crystal  space group  system  method  result
MgZnO2  R-3m  -  PBEsol  length of lattice vector a 3.007 angstrom; c lattice constant 14.62 angstrom; ρ_calc 5.295 g/cm³; average distance from each atom to its closest neighbor 2.111 angstrom; average distance d_avg from Mg to the 6 nearest atoms 2.101 angstrom
AuAg  R-3m  (10-10) surface plane, 6.8 Å thick film  EAM (force field)  surface energy σ 1.08 J m-2